DFT results

## Sr₂GeO₄ (#40), -3% (010) biaxial strain, out-of-plane dimension fixed
PBEsol results
lowest zone-center optical phonon frequency (negative if imaginary): 87.54 cm^-1
orientationally averaged electronic relative permittivity ε_r,∞: 3.514
n_avg (long-wavelength limit, mean over directions): 1.875